r2SCAN meta-GGA gives F diffusion along the Σ7 (21-30)[0001] symmetric tilt grain boundary in hcp Ru (remark: this method missed its lab check) a ΔE$_{seg}$ (reference: most stable solute site in bulk Ru, negative = segregation favored) of -2.14 eV.